- adsorbate-free m-ZrO2(-111), top Zr atom (originally bonded to 6 O) carrying 3 acnac (the surface has 3 H on its O atoms; acnac = 4-iminopent-2-en-2-olate), in-plane supercell area: 1.33 nm2: r2SCAN+rVV10 (remark: a state may be metastable; crowded by its periodic images) q_Bader(Zr) 2.65 e, total Bader charge on the ligands -2.12 e, Δz of the Zr atom (positive outward) 1.47 Å, shortest zirconium–surface bond length 1.97 Å, no. of Zr-surface bonds left 3